monoamminelithium chloride (Li(NH3)Cl) (Cmc2_1, #36) / r2SCAN+rVV10 / formation energy per atom: -0.98 eV per atom [observed: Li(NH3)Cl (phase not stated): formation enthalpy = -121.1 kcal/mol, or -0.8752 eV/atom (single crystal)]